First-principles data

Q: What does r²SCAN give for the (110) surface plane of GaYb (space group Pm-3m) (7.5 Å thick) (remark: doubtful: two programs disagree under PBEsol)?
A: The density of states within about 0.2 eV of the Fermi level is 0.590 states/eV per atom.

Q: What does DFT-LDA give for CoNb5 (space group Cmmm)?
A: The density of states within about 0.2 eV of the Fermi level is 0.923 states/eV per atom.

Task: estimate the GGA-PBEsol result for the (110) surface plane of ordered Ta0.6Nb0.4W (space group P2/m) (7.1 Å thick) (remark: doubtful).
Answer: density of states within about 0.2 eV of the Fermi level 0.959 states/eV per atom

Task: estimate the GGA-PBEsol result for the (010) surface plane of As3BiPd4 (space group Imm2) (6.0 Å thick).
Answer: density of states within about 0.2 eV of the Fermi level 0.604 states/eV per atom

Task: estimate the GGA-PBEsol result for the (100) surface plane of Co2PtSi2 (space group P4/mbm) (9.9 Å thick).
Answer: density of states within about 0.2 eV of the Fermi level 0.698 states/eV per atom, spin polarisation near the Fermi level 0.18 % and largest spin moment on one atom 0.705 μB

Q: What does EV93 give for the (10-10) surface plane of AuHf3Sb2Zr3 (space group P-62m) (6.7 Å thick)?
A: The density of states within about 0.2 eV of the Fermi level is 1.397 states/eV per atom.

Q: What does GGA-PBEsol give for the (100) surface of Sc4FeCo3 (space group I4/mmm) (6.5 Å film)?
A: The density of states within about 0.2 eV of the Fermi level is 1.182 states/eV per atom and the largest spin moment on one atom is 2.012 μB.

Q: What does GGA-PBEsol give for the (110) surface plane of Cu4Zn5 (space group I4/mmm) (11.2 Å thick) (remark: doubtful)?
A: The density of states within about 0.2 eV of the Fermi level is 0.248 states/eV per atom.

Q: What does GGA-PBEsol give for the (100) surface plane of NbPd2 (space group I4/mmm) (5.0 Å thick)?
A: The density of states within about 0.2 eV of the Fermi level is 0.748 states/eV per atom.

Q: What does r²SCAN give for the (110) surface plane of GeNiRh2 (space group Fm-3m) (8.3 Å thick)?
A: The density of states within about 0.2 eV of the Fermi level is 0.728 states/eV per atom, the spin polarisation near the Fermi level is -46.78 % and the largest spin moment on one atom is 1.087 μB.

Task: estimate the r²SCAN result for the (10-10) surface plane of AgCePb (space group P6_3mc) (4.2 Å thick).
Answer: density of states within about 0.2 eV of the Fermi level 2.894 states/eV per atom, spin polarisation near the Fermi level 72.14 % and largest spin moment on one atom 0.956 μB

Q: What does r²SCAN give for ordered In0.8Ga0.2Te0.8Se0.2 (space group Imm2)?
A: The density of states within about 0.2 eV of the Fermi level is 0.461 states/eV per atom.